Relaxed structures from a DFT study of the reaction Si3H8* → SiH3SiH2* + SiH3* on Si-terminated tetragonal WSi2(112) precovered with 4.0 N(CH3)2 per nm²

They can include metastable forms and reference structures, such as a clean host or a free molecule. Learned potentials proposed many of the starting structures, and made any amorphous part.

A slab (C10H30N5Si60W24), relaxed in rev-vdW-DF2 with the first 48 atoms held:
129
Lattice="12.8777 0 0 -3.2607 9.6582 0 0 0 30" pbc="T T F"
Si 3.079 3.092 6
Si 9.518 3.092 6
Si -0.154 6.311 6
Si 6.285 6.311 6
Si 3.051 9.531 6
Si 9.49 9.531 6
Si 5.51 2.3 6.67
Si 11.949 2.3 6.67
Si 2.276 5.519 6.67
Si 8.715 5.519 6.67
Si -0.957 8.739 6.67
Si 5.482 8.739 6.67
W 1.479 1.485 7.321
W 7.918 1.485 7.321
W 4.685 4.705 7.321
W 11.124 4.705 7.321
W 1.451 7.924 7.321
W 7.89 7.924 7.321
Si 3.887 0.671 7.973
Si 10.326 0.671 7.973
Si 0.654 3.89 7.973
Si 7.093 3.89 7.973
Si 3.86 7.109 7.973
Si 10.299 7.109 7.973
Si 3.085 3.098 8.643
Si 9.524 3.098 8.643
Si -0.148 6.317 8.643
Si 6.29 6.317 8.643
Si 3.057 9.537 8.643
Si 9.496 9.537 8.643
W 5.493 2.283 9.294
W 11.932 2.283 9.294
W 2.26 5.503 9.294
W 8.699 5.503 9.294
W -0.973 8.722 9.294
W 5.465 8.722 9.294
Si 1.462 1.468 9.946
Si 7.901 1.468 9.946
Si 4.668 4.688 9.946
Si 11.107 4.688 9.946
Si 1.435 7.907 9.946
Si 7.874 7.907 9.946
Si 3.893 0.676 10.616
Si 10.332 0.676 10.616
Si 0.66 3.896 10.616
Si 7.099 3.896 10.616
Si 3.866 7.115 10.616
Si 10.304 7.115 10.616
W 3.082 3.096 11.251
W 9.522 3.103 11.258
W -0.159 6.317 11.253
W 6.289 6.315 11.262
W 3.055 9.54 11.268
W 9.499 9.527 11.267
Si 5.507 2.298 11.881
Si 11.958 2.292 11.888
Si 2.28 5.524 11.878
Si 8.714 5.525 11.868
Si -0.952 8.737 11.884
Si 5.485 8.732 11.89
Si 11.107 4.697 12.737
Si 1.445 1.466 12.796
Si 7.888 1.473 12.768
Si 4.649 4.68 12.79
Si 1.406 7.894 12.804
Si 7.854 7.92 12.779
W 10.342 0.693 13.135
W 0.68 3.919 13.143
W 3.865 7.125 13.146
W 3.909 0.698 13.162
W 7.119 3.914 13.165
W 10.326 7.134 13.174
Si 9.48 3.064 13.844
Si 3.007 3.073 13.851
Si -0.199 6.282 13.863
Si 6.195 6.324 13.877
Si 2.983 9.501 13.872
Si 9.429 9.536 13.883
Si 8.645 5.656 14.322
Si 5.428 2.506 14.513
Si 11.84 2.571 14.505
Si 2.262 5.651 14.511
Si -0.975 8.891 14.517
Si 5.338 9.034 14.512
N 2.274 5.581 16.246
H 7.422 8.25 16.164
N -0.921 8.669 16.25
H 0.938 1.812 16.329
N 11.821 2.496 16.256
N 5.406 2.614 16.252
H 7.301 3.522 16.334
N 5.459 9.007 16.257
H 1.114 9.212 16.333
H 0.516 4.425 16.421
H 4.007 6.763 16.378
H 3.498 1.749 16.502
H 9.986 7.95 16.466
H 6.833 0.208 16.635
H 9.879 3.246 16.591
C 0.003 1.741 16.907
C 6.611 8.396 16.896
C 0.38 8.626 16.904
H 12.626 0.665 17
H 10.081 1.531 17.046
C 10.584 2.517 17.02
C 6.445 3.314 16.99
C 1.307 4.859 17.049
C 3.328 6.193 17.029
H -1.636 6.809 17.009
H 0.758 7.588 16.969
C -1.914 7.884 16.963
C 4.274 2.261 17.089
C 4.451 9.488 17.181
H 6.36 7.407 17.334
H 6.076 4.278 17.394
H 3.828 3.164 17.546
H 1.79 4.04 17.614
H 3.92 5.43 17.574
H 7.001 9.035 17.711
H 8.107 0.662 17.796
H 6.793 2.703 17.844
H 0.831 5.534 17.789
H 2.901 6.879 17.787
H 4.587 1.592 17.913
H 0.191 2.136 17.922
H 4.116 8.695 17.876
H 0.313 9.036 17.929
H -2.017 8.255 17.999
H 10.795 2.829 18.058
